At the LC-ωPBE-D3(BJ)/SMD//B3LYP-D4 level, the aqueous cleavage of the Si-Ge bond of SiH-Ge at a corner of a ten-atom cage cut from silicon and capped with H, as on a (111) face, with Si elsewhere (a cluster model of SiGe) by water (microsolvated by 3 additional waters, in pure water, associative channel) (remark: this method missed its lab check) shows a complexation free energy at 25 °C (reactant complex minus separated reactants) of 16.6 kJ/mol, a Gibbs energy change at 25 °C on going from the separated reactants to transition state 1 (Si-O formation accompanied by 2 H transfers) of 116.7 kJ/mol, a Gibbs free energy of the first intermediate (adduct) relative to the separated reactants at 25 °C of 106.2 kJ/mol, a relative Gibbs energy ΔG of INT2 (bond cleaved, incoming group bound to the central atom, 25 °C, separated reactants as zero) of 127.6 kJ/mol, a ΔG(TS3, 2 H transfers) vs. separated reactants at 25 °C of 124.0 kJ/mol and a ΔG of the product complex vs. separated reactants (25 °C) of 0.8 kJ/mol.
At the r2SCAN meta-GGA level, MgZnO2 (Pmc21) with Mo on 6.25% of the Mg sites (1.3×10²¹ cm⁻³) (ordered alloy, periodic array of neutral dopants, at the undoped r2SCAN lattice, site symmetry 1, no spin-orbit coupling) (remark: the same calculation in HSE06 missed its lab check; another form is close in energy, and other methods may prefer it) shows a m*_opt along a (rigid-band model of the undoped host at the same electron density) of 0.496 m0, a b-axis optical mass m*_opt (undoped host, rigid bands, same electron concentration) of 0.516 m0 and a c-axis optical effective mass of the undoped host at the same electron density in the rigid-band approximation of 0.505 m0.
According to RPBE//rev-vdW-DF2, the reaction Rh(hfac)(CO)2* → Rh(CF3C(O)CC(CF3)O)(CO)2* + H* on Rh(211) precovered with 1.1 hfac per nm² (1.78 nm² cell, hfac: hexafluoroacetylacetonate) (remark: a lower path, on which other bonds change too, may exist; the reactant is unbound in this method, so this means little) has a reaction barrier measured from the adsorbed reactant of 1.82 eV.
At the r²SCAN+rVV10 level, a surface Al atom (bonded to 8 Al, and to O of the adsorbate; level with the adsorbate-free surface's top heavy atom; one of 2 alike) beside reacted dicobalt hexacarbonyl tert-butylacetylene (rearranged) on clean (111) surface of aluminum (θ = 0.91 nm⁻²) (remark: other products may be lower) shows a smallest bond length d(Al–Al) of 2.69 angstrom, an Al-Al bond length (max) of 2.99 angstrom and an Al–O bond length to the adsorbate of 1.84 angstrom.